{"formula": "bismuth tribromide (BiBr₃)", "sg": "No. 12", "measured": "BiBr3 (P21/c): formation enthalpy = -66 kcal/mol (298 K)", "xc": "r²SCAN+D4", "formation energy [eV/atom]": -0.83}
{"formula": "zinc difluoride (ZnF₂)", "sg": "No. 122", "measured": "ZnF2 (P42/mnm): formation enthalpy = -764.9 kJ/mol, or -2.643 eV/atom (298 K)", "xc": "r2SCAN", "formation energy [eV/atom]": -2.39}